DFT results

HSE06 predicts that the complex formed by a H interstitial defect and a H interstitial defect in monoclinic ZrO2 (charge +1, spin 1/2, about C1 symmetry, nucleus: Zr with 7 O at 2.07 to 2.27 Å, 3.25 Å from the atom with the most spin) (remark: hardly checked against measurements for such a metal; this charge is never the stable one; much of the isotropic part may be the PAW potential's error; the isotropic part is numerically unsure by about 3 MHz; the orbital term is left out, and may be large; the isotropic part lacks core polarization) has a principal ⁹¹Zr hyperfine value (smallest in size) of 15.3 MHz, a principal ⁹¹Zr hyperfine value (middle in size) of 30.2 MHz and a principal ⁹¹Zr hyperfine value (largest in size) of 34.5 MHz. HSE06 predicts that C at the O position in HfZrO4 (space group Pc, no. 7) (polar orthorhombic phase, Hf and Zr in alternate (001) planes, charge -1, spin 1/2, on the O site with 2 Hf and 2 Zr at a mean 2.19 Å, about C1 symmetry, nucleus: Zr with 6 O at 2.04 to 2.32 Å and 1 C at 2.19 Å, 2.19 Å from the atom with the most spin) (remark: this charge is never the stable one; the isotropic part is numerically unsure by about 3 MHz; the isotropic part lacks core polarization) has a principal ⁹¹Zr hyperfine value (smallest in size) of -32.4 MHz, a principal ⁹¹Zr hyperfine value (middle in size) of -37.2 MHz and a principal ⁹¹Zr hyperfine value (largest in size) of -61.2 MHz.